{"compound": "polycrystalline fcc Ag interconnect line with no liner", "system": "trench twice as deep as wide, 295 K, diffuse walls, grains as long as the conductor is wide", "method": "r2SCAN + a Boltzmann-Landauer line model", "remark": "not checked against measurements; some of the line model's inputs missed their lab checks; the comparison may favor copper; the grain boundaries' resistance may not be converged; the grain boundaries' resistance may depend on the cell", "R_line/R_Cu (1 nm liner) in a 10 nm wide trench": 0.765, "R_line/R_Cu (1 nm liner) in a 20 nm wide trench": 0.949, "R_line/R_Cu (1 nm liner) in a 50 nm wide trench": 1.04}